Computed values

According to PBE+U, monoclinic CrTiRb6O7 (space group Pc) has a formation energy per atom of -2.2 eV/atom.
According to PBE, tetragonal Si2CGe (space group P-4m2) has a lattice parameter a of 3.457 Å, a cell length c of 5.153 Å, a volumetric mass density of 3.796 g/cm³, a mean nearest-neighbour distance of 2.083 Å, a shortest bond length from Si to its first coordination sphere of 1.998 Å and a first-shell Si bond distance (max.) of 1.998 Å.